Calculations on Y₂Ru₂B₂C (C2/m) with r2SCAN yield an elastic constant (C44) of 61.3 GPa, an elastic constant (C55) of 77.5 GPa, an elastic constant (C66) of 64.4 GPa, an elastic constant (C15) of 12.5 GPa, an elastic constant (C25) of 12.3 GPa and an elastic constant (C35) of -22.3 GPa.

Calculations on Bi2Cu2ScO4S2 (I4/mmm) with r²SCAN+rVV10 yield a field gradient Vzz (Bi) of -29.5 ×10²¹ V/m², a field gradient's asymmetry (Bi) of 0.00, a quadrupole coupling size (Bi) of 301 MHz, a highest NQR line (Bi) of 50.2 MHz, a field gradient Vzz (Cu) of 2.87 ×10²¹ V/m² and a field gradient's asymmetry (Cu) of 0.00.

Calculations on Sc₆Zr₂O (C2/m) with r2SCAN yield an energy of formation of -0.66 eV/atom.

With r²SCAN+U, we obtain for Ca₂CrRuO₆ (C2/m) an energy of formation of -2.46 eV/atom.